DFT results

α-Al2O3 in R-3c, Sn_Al, charge -1, atom: O with 3 Al at 1.79 to 1.89 Å, 1 Sn at 2.16 Å and 1 O at 2.29 Å, 2.2 Å from the defect
functional: r²SCAN ΔSCF
remark: such values missed their lab check
O 1s core-level shift (CLS) referenced to the ideal bulk crystal: -1.44 eV
O 1s BE shift due to initial-state effects, relative to the perfect lattice: -1.12 eV
final-state contribution to the O 1s core-level shift relative to the perfect crystal: -0.32 eV

the reaction TiCl4* → TiCl3* + Cl* on Si-terminated C54-TiSi2(111) precovered with 5.9 Cl per nm², 1.36 nm² cell
functional: RPBE//rev-vdW-DF2
remark: the surface itself rearranges
ETS relative to the gas-phase reactant: 1.96 eV
transition-state energy relative to that on the clean surface, both referenced to the gas phase: 1.33 eV

C40 TaSi2, r2SCAN-relaxed structure
functional: r2SCAN
mean Fermi velocity vF: 5.39 ×10⁵ m/s

bare AlN(10-10) surface, reaction AlCl3(g) → AlCl2* + Cl* (dissociative adsorption; AlCl2 goes to the N atom and Cl to the Al atom) at two bonded surface atoms (bare Al and bare N), 1.23 nm² supercell
functional: transition-state theory on ωB97M-V//r²SCAN+rVV10
remark: r2SCAN+rVV10 missed its lab check on barriers
log10 k_ads→TS (k in s⁻¹) at 1100 °C: 11.5
log10 k_ads→TS (k in s⁻¹) at 1350 °C: 11.7
log10 k_ads→TS (k in s⁻¹) at 1600 °C: 11.8

gaseous MoH(CO)3, name: tricarbonylhydridomolybdenum
functional: PBE0-D3(BJ)//ωB97X-D3(BJ)
remark: not checked against measurements
vertical ionisation energy (VIE): 8.27 eV
adiabatic IP: 7.23 eV
VEA: 2.23 eV
adiabatic electron affinity (EA_a): 2.95 eV
vertical photodetachment energy of the anion: 3.35 eV

potassium–zinc neutral-atom pair in isolation, lowest-energy electronic solution found
functional: scalar-relativistic r²SCAN
energy of the next electron configuration found above the lowest at 2.6 Å separation: 0.25 eV
energy of the next electron configuration found above the lowest at 2.8 Å separation: 0.42 eV
energy of the next electron configuration found above the lowest at 3 Å separation: 0.57 eV
energy of the next electron configuration found above the lowest at 3.25 Å separation: 0.73 eV

surface-bound SiHBr on silicon-terminated Mo3Si(110)
functional: RPBE//rev-vdW-DF2
remark: the same calculation in rev-vdW-DF2 missed its lab check; some starts fell apart, so it may be short-lived
reaction energy to form it from the gases SiH4, HBr and H2: -1.33 eV

Co in P6_3/mmc, (0001) cleavage through a layer of substitutional Be on Co sites, Γ_Be = 4.78 nm⁻² (1 per 4 primitive 2D cells), cell charge q = 0, cleaved between atomic planes spaced by 1.98 Å
functional: PBEsol
largest magnetic moment on any atom after rigid separation by 2.2 Å: 1.76 μB
largest local moment μ_max in the unrelaxed, widely separated halves: 1.75 μB

BN in F-43m, Sb_B, charge q = 0, n_def = 1×10²⁰ cm⁻³
functional: PBEsol (partly with r²SCAN force constants) + T-matrix and Boltzmann transport
remark: the same calculation in r2SCAN missed its lab check; from a small supercell, whose images affect the defect strongly
mean phonon scattering rate at 3 THz due solely to defect-induced IFC changes: 0.62 ns⁻¹
mean phonon scattering rate at 4 THz due solely to defect-induced IFC changes: 2.1 ns⁻¹
mean phonon scattering rate at 6 THz due solely to defect-induced IFC changes: 14 ns⁻¹
mean phonon scattering rate at 8 THz due solely to defect-induced IFC changes: 68 ns⁻¹
mean phonon scattering rate at 12 THz due solely to defect-induced IFC changes: 260 ns⁻¹
mean phonon scattering rate at 16 THz due solely to defect-induced IFC changes: 170 ns⁻¹

low-density amorphous InGaZnO4 (5.24 g/cm³), O atom (bonded to 1 In, 1 Ga and 1 Zn; 3.55 Å from the defect) at an O vacancy (charge 0; the missing O was bonded to 1 In, 1 Ga and 1 Zn; nearest metals Ga at 1.5 Å, Zn at 1.7 Å, In at 2.3 Å, Zn at 3.0 Å and Zn at 3.2 Å)
functional: r2SCAN
remark: not checked against measurements; a learned potential made the glass; the structure isn't a minimum in HSE06; with the core hole its sign may differ
initial-state ΔBE(O 1s) vs. the O mean in the defect-free film: -0.55 eV
defect-induced initial-state shift in the O 1s binding energy of the same atom: 0.15 eV

ZnO, substitutional K on the Zn site, net spin moment: 1 μB for charge 0, 0 μB for charge -1
functional: HSE06
ΔQ (0/-1): 2.95 amu^½ Å
largest shift in atomic position between the relaxed 0 and -1 charge states: 0.17 Å

Sr-Si co-doped wurtzite GaN with 4.17% Sr and 4.17% Si on the cation sites, zero pressure, one Ga44Sr2Si2N48 SQS
functional: r²SCAN+rVV10
mean BEC of N perpendicular to c: -2.66 e
mean Born dynamical charge of N along [0001] or [001] (c axis): -2.78 e

magnesium–ruthenium neutral-atom pair in isolation, lowest state found, referenced to the free atoms
functional: scalar-relativistic LDA
remark: not checked against measurements
interaction potential at an internuclear distance of 1.8 Å: 1.042 eV
interaction potential at an internuclear distance of 2 Å: -0.785 eV
interaction potential at an internuclear distance of 2.2 Å: -1.406 eV
interaction potential at an internuclear distance of 2.4 Å: -1.391 eV

amorphous phase of In-Ga-Zn-O with 5:1:6 cation stoichiometry, Ga atom (bonded to 4 O at 1.84 to 1.88 Å), pristine structure from quench run 4
functional: HSE06 on r²SCAN geometries
remark: such values missed their lab check; a learned potential made the glass
C_Q(⁷¹Ga): -13.0 MHz

gas-phase reaction ReO3Et → ReO3H + C2H4
functional: ωB97M(2)//PBE0-D3(BJ)
remark: not checked against measurements
reaction enthalpy ΔHr at T = 298 K: 140.9 kJ mol⁻¹

clean ruthenium (0001) surface, reaction HfCp(NMe2)3 → C11H22HfN3* + H* (by C-H scission; HfCp(NMe2)3 = (cyclopentadienyl)tris(dimethylamido)hafnium) at a full inhibitor layer of butylphosphonic acid (bound by BuPO3H2 → PC4H10O3* + ½ H2; 5.7 per nm²), less one molecule per cell,, surface cell area 1.57 nm²
functional: r²SCAN+rVV10
remark: not checked against measurements; from a constrained structure, not a true saddle; the reference layer relaxed to a lower form
saddle-point energy relative to the isolated reactants: 4.19 eV
activation energy Ea referenced to the adsorbed state: 4.83 eV
transition-state destabilization by the inhibitor (positive if raised), inhibited minus uninhibited surface at their respective best sites: 7.24 eV